According to HSE06 hybrid DFT, the iron-beryllium pair (Fe_Ga–Be_i) in α-GaN (charge +2, spin 5/2, about Cs symmetry, nucleus: Ga with 4 N at 1.94 to 1.96 Å, 3.19 Å from the atom with the most spin, mean of 2 alike) (remark: the isotropic part lacks core polarization) has a ⁶⁹Ga A-tensor eigenvalue of least magnitude of 4.92 MHz, a ⁶⁹Ga principal hyperfine coupling constant (second largest in magnitude) of 5.62 MHz and a largest-magnitude principal value of the ⁶⁹Ga hyperfine tensor of 8.61 MHz.